{"formula": "cubic InAl3P4", "sg": "P-43m, no. 215", "case": "vanadium-on-In substitution, an ordered alloy", "xc": "DFT-HSE06", "distance from the V atom to its nearest neighbour, P (charge 0) [Å]": 2.40, "displacement of the V atom from the lattice site (charge 0) [Å]": 0.01, "distance from the V atom to its nearest neighbour, P (charge -1) [Å]": 2.44, "displacement of the V atom from the lattice site (charge -1) [Å]": 0.10}